Calculated properties

## OH-terminated α-cristobalite SiO2(101) with 4.9 single Si-OH groups per nm², band of the Si-O stretch of OH bonded to Hf and Si (mixed with the torsion of OH bonded to Si; 2 modes per cell) at the reacting site before the step Hf-O-H* + GaMe3 → Hf-O-GaMe2* + CH4 (earlier: HfCl4 binds at O-H and loses Cl as HCl, then H2O replaces the grafted group's Cl with OH, releasing HCl (three times)), 1.6 nm² cell
r2SCAN+rVV10 results
remark: not checked against measurements
surface-normal component of the infrared intensity per cell: 35 km/mol

## bixbyite Y2O3, Si-vacancy pair (Si_Y–V_O), charge 0, spin 1/2, on the Y site with 6 O at a mean 2.28 Å, about C1 symmetry, nucleus: Y with 5 O at 2.17 to 2.33 Å, 3.95 Å from the atom with the most spin
HSE06 hybrid DFT results
remark: this charge is never the stable one
spin density integrated over the atom's Voronoi cell: 0.075 electrons
net s-electron spin within the atom's projector augmented-wave sphere: 0.004 electrons
Np↑ − Np↓ in the atom's PAW sphere: 0.015 electrons
Nd↑ − Nd↓ in the atom's PAW sphere: 0.016 electrons
atomic f spin population ρf (PAW sphere): 0.001 electrons

## gas-phase ligand-exchange reaction TaI5 + GeH4 → TaHI4 + GeH3I
ωB97X-D3(BJ) results
Δ‡S at 298 K and 1 bar (singlet PES, referenced to separated reactants): -144.6 J/(mol K)
zero-point energy of the singlet transition state relative to the separated reactants: 4.9 kJ/mol

## Ir(111), with a quarter layer of O in fcc hollows (2×2), band of the bend of CH bonded to two C and Ir (mixed with the C-C stretch of CH bonded to two C and Ir; the 5th highest in wavenumber of 6 such; 4 modes per cell) at the reacting site after the step RuCp2 → Ru(C5H5)* + C5H5*, 1.0 nm² cell
r2SCAN+rVV10 results
remark: such values missed their lab check in r2SCAN+rVV10; the product may have lower forms
intensity-weighted band center in the harmonic approximation: 953 1/cm
vibrational wavenumber in the harmonic approximation with hydrogen exchanged for deuterium: 755 1/cm

## amorphous In-Ga-Zn oxide (In:Ga:Zn = 5:1:6), Ga atom (bonded to 5 O; to 4 O without the defect; 3.47 Å from the defect) at an O vacancy holding two H (charge 0; as two H on metals; the missing O was bonded to 4 Zn; nearest metals Zn at 1.9 Å, Zn at 1.9 Å, Zn at 1.9 Å, Zn at 2.2 Å and Ga at 3.5 Å)
r2SCAN meta-GGA results
remark: such values missed their lab check; a learned potential made the glass
⁷¹Ga quadrupole coupling C_Q (eQV_zz/h): -12.8 MHz
η (EFG): 0.83

## a shorted capacitor of polar (Pca21) Hf0.5Zr0.5O2 (001) between V(110) electrodes, 8 cation planes thick, ordered alloy, bcc V strained to fit the film, abrupt single-domain model, polarization counted from cubic fluorite, polarized from bottom to top, with one O moved from the film's outermost layer into the electrode at the bottom interface, one per 79 Å², neutral cell
spin-polarized r2SCAN+rVV10 on geometries relaxed without spin results
remark: the same calculation in r2SCAN+rVV10 missed its lab check
O transfer energy from the film into the electrode: 0.85 eV

## amorphous In-Ga mixed oxide with a molar In-to-Ga ratio of 2:1, O atom (bonded to 4 In; 3.71 Å from the defect) at interstitial H (charge +1; as a hydroxyl; nearest metals In at 2.3 Å, Ga at 2.4 Å, Ga at 2.7 Å, In at 3.0 Å and In at 3.2 Å)
r2SCAN meta-GGA results
remark: not checked against measurements; a learned potential made the glass; without the cell's charged background, about 0.2 eV higher per unit of positive charge; with the core hole its sign may differ
initial-state O 1s core-level binding energy shift relative to the O average in the defect-free film: 0.43 eV
initial-state ΔBE(O 1s) vs. the same atom without the defect: 0.07 eV

## otherwise H-covered 4H-SiC(000-1) with bilayer steps, reaction BH2* → BH* + H* (decomposition of an adsorbed fragment; the group's H moves to a surface Si atom that is two bonds from its site) at two neighbouring atoms of a step's edge (Si-BH2 and bare Si), 2.62 nm² cell
transition-state theory on ωB97M-V//r2SCAN+rVV10 with a CCSD(T) cluster correction results
remark: r2SCAN+rVV10 missed its lab check on barriers; a higher saddle may lie on the way
decadic logarithm of the kinetic constant for passing over the barrier, k in s⁻¹, at 1100 °C: 10.2
decadic logarithm of the kinetic constant for passing over the barrier, k in s⁻¹, at 1350 °C: 10.6
decadic logarithm of the kinetic constant for passing over the barrier, k in s⁻¹, at 1600 °C: 10.9